{"formula": "reduced-density amorphous InGaZnO4 (ρ = 5.24 g cm⁻³)", "case": "Zn atom (neighbours O at 1.89, 1.92, 2.05 and 2.08 Å; nearest metal In at 2.92 Å; 2.36 Å from the defect) at interstitial H (charge +1; as a hydroxyl; nearest metals Zn at 2.4 Å, In at 2.5 Å, In at 2.7 Å, In at 2.7 Å and Zn at 3.6 Å)", "xc": "LAK on r2SCAN geometries", "remark": "such values missed their lab check; a learned potential made the glass", "electric quadrupole interaction constant C_Q(⁶⁷Zn) [MHz]": 21.6, "asymmetry parameter of the nuclear quadrupole interaction": 0.84}